## Ba4AuSn (C2/c, #15)
r²SCAN results
states at the Fermi level: 0.69 per eV per atom

## Ba2CuGa3Sn4 (P-4m2, #115)
r²SCAN results
states at the Fermi level: 0.33 per eV per atom